DFT results

Task: estimate the LAK on r2SCAN geometries result for a Zn atom (bonded to 4 O; 2.79 Å from the defect) at interstitial H (charge +1; as a hydroxyl; nearest metals Zn at 2.5 Å, In at 2.6 Å, Ga at 2.6 Å, Zn at 2.6 Å and Zn at 2.8 Å) in a-InGaZnO₄ at a low density of 4.75 g/cm³ (remark: such values missed their lab check; a learned potential made the glass; includes a lasting rearrangement of the glass; the sign means little, as η is near 1).
Answer: ⁶⁷Zn NMR quadrupolar coupling parameter C_Q 35.0 MHz